With SevenNet-l3i5 (machine-learned potential), we obtain for MgScAlO₄ [R3m] (-1.6% uniaxial strain parallel to [112̄0]) an E_strained − E_unstrained of 1.633 meV/atom and an axial stress under uniaxial loading (tensile positive) of -2.992 GPa.